Simulation summary

r2SCAN predicts that scandium-doped wurtzite GaN, 25% of cation sites, column-ordered along the c direction (fully relaxed Ga36Sc12N48 supercell) (remark: not checked against measurements) has an electromechanical coupling kt² of 5.4 %.
HSE06 on r2SCAN geometries gives an O atom (bonded to 2 In and 1 Ga; 2.58 Å from the defect) at interstitial H (charge -1; as a hydroxyl; nearest metals Ga at 2.3 Å, In at 2.6 Å, Zn at 3.0 Å, Ga at 3.1 Å and In at 3.1 Å) in amorphous InGaZnO4 of low density (4.75 g/cm³) (remark: such values missed their lab check; a learned potential made the glass; metals trap two of the electrons, and in HSE06 such forms are almost never as stable as charge +1) a quadrupole coupling C_Q of ¹⁷O of 5.44 MHz.
HSEsol predicts that a vacancy of La next to a vacancy of O in rhombohedral LaAlO3 (R-3c) (in its lowest form at each charge) (remark: rough, as the host's stress is far from linear; depends on the cell's size; not checked against measurements) has a lowest principal value of the elastic dipole (positive if it expands the crystal) (charge +1, Fermi level at the valence band top) of -7.3 eV, a middle principal value of the elastic dipole (positive if it expands the crystal) (charge +1, Fermi level at the valence band top) of 3.1 eV and a highest principal value of the elastic dipole (positive if it expands the crystal) (charge +1, Fermi level at the valence band top) of 14.7 eV.
PBEsol on rescaled r2SCAN geometries gives an extra H atom in amorphous Ti60Ni40 (in one cell, at the highest saddle of the easiest endless path, with nearby atoms Ni 1.63, Ni 1.65, Ti 1.93, Ti 2.22, Ti 2.32 Å away, without zero-point energy) (remark: the same calculation in r2SCAN missed its lab check on diffusion barriers; for H in metallic glasses such barriers are mostly above the measured ones; a learned potential made the glass) an activation energy of permeation (per atom, from H2 gas) of -0.19 eV and an activation energy of diffusion of 0.72 eV.
r2SCAN predicts that the Σ7 (321)[-111] symmetric tilt grain boundary in rock-salt HfN (remark: not checked against measurements) has a grain boundary energy of 2.024 J/m² and an excess volume per area of 0.66 Å.
r2SCAN+SOC gives B19 IrMo (remark: not checked against measurements) a squared Drude plasma energy (along a) of 39.9 eV², a squared Drude plasma energy (along b) of 47.6 eV² and a squared Drude plasma energy (along c) of 37.9 eV².
r2SCAN+SOC gives Ni2SrGe (#194) (remark: not checked against measurements) an electron-phonon coupling constant λ of 0.304, a transport electron-phonon coupling constant λ_tr (along a) of 0.308, a transport electron-phonon coupling constant λ_tr (along c) of 0.278 and a logarithmic average phonon energy ω_log of 14.5 meV.
HSE06 ΔSCF on r2SCAN+rVV10 geometries gives a surface O atom (bonded to H and 2 Al; donating an H bond to O; 2.5 Å below the adsorbate-free surface's top heavy atom) beside intact adsorbed SiH2I2 on amorphous Al2O3 with 7.2 OH per nm² (coverage 0.90 per nm²) (remark: its lab check passed, but had no case like this; one small patch, and a learned potential made the glass; the surface is metastable, as it has a lower form; partly dissociated, with a bond stretched by over 18%; a bond of the surface opens) a core-level O 1s binding energy (from the vacuum level of the adsorbate-free surface, calibrated to one measured line) of 537.93 eV and a core-level O 1s binding-energy shift (relative to the substrate's own line) of 1.94 eV.
rev-vdW-DF2 predicts that solid Ti(C4H9Se)2(C5H5)2 (C4H9Se has SMILES CC(C)(C)[Se-]) (molecular crystal, C2/c, Z = 2 (primitive cell), ordered model of the disordered structure) (remark: this method missed its lab check on differences between like compounds) has a change in zero-point energy on sublimation of 1.2 kJ/mol.
LAK ΔSCF on r2SCAN geometries predicts that a Ti atom (bonded to 1 O at 1.95 Å, 1 C at 2.06 Å and 4 Al at 2.79 to 3.04 Å; in the electrode's outer plane) in a stack of amorphous HfO2 between Ti3AlC(001) electrodes (remark: atoms' shifts narrowly missed their lab check; one small model of the interface; the stack's own moments are left out) has a core-level Ti 2p3/2 binding energy (from the Fermi level, calibrated to one measured line) of 454.50 eV and a core-level Ti 2p binding-energy shift (relative to the mean line inside the electrode) of 0.33 eV.
PBEsol gives w-AlN:Gd with Gd at 16.7% of cation sites ((0001) thin film under +2% biaxial strain, one quasirandom Al40Gd8N48 supercell) (remark: not checked against measurements) a lattice constant a of 3.299 Å and a lattice constant c of 5.017 Å.
r2SCAN predicts that Si at the Mo(110)/β-Si3N4(0001) coincidence interface (solute coverage 1 atom per 1.05 nm², 15:2 coincidence cell, 19.5° rotation, Si3N4 strained 3.6% and 1.5%) (remark: not checked against measurements; an idealized interface, with no sites tried inside the Si3N4; the fracture surfaces are metastable; includes a transfer of charge that parted faces wouldn't have) has a free-surface segregation energy from a substitutional site in bulk Mo (negative if bound) (solute on the Si3N4 fracture surface) of -0.50 eV.
PBEsol ΔSCF on r2SCAN geometries gives interstitial O next to interstitial O in zinc-blende SiGe (F-43m) (an ordered alloy, charge 0, atom: O with 1 Si at 1.62 Å and 1 Ge at 1.84 Å, part of the defect) (remark: such values missed their lab check; one k-point can split like atoms by about 0.3 eV) a core-level O 1s binding-energy shift (relative to interstitial O at charge 0) of -0.02 eV.
r2SCAN+rVV10 gives the band of the bend of GeH bonded to three Ge (4 modes per cell) at the reacting site after the step GeH4(g) → GeH3* + H* (at two bonded surface atoms (bare Ge and bare Ge)) on otherwise H-covered Ge(110) (1.4 nm² cell) (remark: not checked against measurements; this method's intensities are noisy on Si and Ge, and weak ones by twofold or more; the product may have lower forms) an infrared intensity (per cell, field normal to the surface) of 3.0 km/mol.
r2SCAN-D4/SMD//B3LYP-D4 gives Ge-Te bond oxidation in an aqueous medium with H2O2 as the oxidizing agent (GeTe represented by a GeH2(OH)-TeGeH3 cluster) (3 additional explicit water molecules, 1 M etchant, stepwise oxidation) (remark: this method missed its lab check; B3LYP-D4 and ωB97M-V disagree, so the saddle may be misplaced) a Gibbs energy barrier at 25 °C (largest rise from the reactants or any minimum reached first) of 55.4 kJ/mol and a log10 of the Eyring rate per bond in s⁻¹ (25 °C, 1 mol/L of etchant) of 3.1.
ωB97M-V//ωB97X-D3(BJ) predicts that the gas-phase dissociative electron attachment e⁻ + BF3(NHMe2) → BF3⁻ + HNMe2 (remark: not checked against measurements) has a thermochemical threshold energy at 0 K of 1.77 eV.
one-shot HSE06 on r2SCAN+rVV10 orbitals and geometries gives a freestanding anatase (I41/amd) TiO2 (112) slab with 6 cation layers (29 Å² surface cell, 1 H2O added to each of the top and bottom faces) (remark: not checked against measurements; sensitive to the arrangement of H; one-shot gaps come out too wide in this compound; the k-mesh can miss a band edge) an electron affinity (mean of both faces) of 3.80 eV and a calculated band gap (counting any surface states) of 4.2 eV.
r2SCAN+rVV10 with PBEsol's Born charges and ε∞ gives perovskite SrTiO3 with 1 Ga for Ti and 1 interstitial H in 8 formula units (lowest arrangement found, stress-free, space group Pm, pseudocubic axes a ≤ b ≤ c, single domain at 0 K and fixed strain) (remark: this method missed its lab check; functionals disagree on whether it's polar; the cell is polar, so this may be a frozen ferroelectric's response; its symmetry isn't settled; omits the quantum motion that keeps real SrTiO3 non-polar) a permittivity between fields of ±1 MV/cm (along c) of 165, a polarization induced by 1 MV/cm (along c) of 14.49 μC/cm² and an energy density stored at 1 MV/cm (along c) of 4.39 J/cm³.
PBEsol gives Mg at the Σ5(001) twist GB in fcc Cu (GB solute coverage = 1.56 atoms nm⁻²) (remark: the same calculation in r2SCAN missed its lab check) a segregation energy from its most stable site in bulk Cu (negative if bound) (most stable site) of -0.50 eV.
LC-ωPBE predicts that trivalent Si center back-bonded to two N atoms and one O atom near the Si(001)/Si2N2O interface (3.5 Å into the amorphous Si2N2O from interface 1, total charge 0, reaction: Si• + HF → Si-F + H) (remark: one path at one site in one model; the released atom ends up bonded, not free; an end point may not be fully relaxed; not checked against measurements) has an energy of the initial state relative to the neutral dangling bond alone and HF in the gas of 0.09 eV, an energy of the transition state relative to the neutral dangling bond alone and HF in the gas of 1.08 eV, an energy of the final state relative to the neutral dangling bond alone and HF in the gas of -0.39 eV and a reaction energy from separated reactants to separated products of -0.75 eV.
r2SCAN on HSE06 geometries gives interstitial Ti in GaN (charge +2, spin 1, about C3v symmetry, nucleus: N with 4 Ga at 1.91 to 1.95 Å, 4.14 Å from the atom with the most spin, mean of 3 alike) a quadrupole coupling eQVzz/h of ¹⁴N of 0.30 MHz and a net spin on the atom (in its Voronoi cell) of 0.005 electrons.
r2SCAN-D4//ωB97X-D3(BJ) gives the product complex of the gas-phase protolysis IrCp(CO)2 + HCl → IrCl(CO)2 + CpH (2S+1 = 1) (remark: not checked against measurements) an enthalpy at 298 K relative to the separated reactants of -34.3 kJ/mol.
harmonic transition-state theory on rev-vdW-DF2 gives CCHCCHCHCHCO(ads) → CCHCHCHCCHC(ads) + O(ads) on the Rh(111) surface (remark: this method missed its lab check on barriers) a log10 of the forward rate constant in s⁻¹ (200 °C) of -3.1, a log10 of the forward rate constant in s⁻¹ (300 °C) of -0.3, a log10 of the forward rate constant in s⁻¹ (400 °C) of 1.7 and a log10 of the backward rate constant in s⁻¹ (300 °C, per site at unit coverages) of -1.4.
PBEsol on r2SCAN geometries gives Co substituting for Al at the unstable stacking fault for 1/6[11-2] slip on (111) in Al (#225) (remark: not checked against measurements) a segregation energy (on the site nearest the fault plane, negative if bound) of 0.027 eV and a segregation energy (on the lowest site near the fault, negative if bound) of -0.044 eV.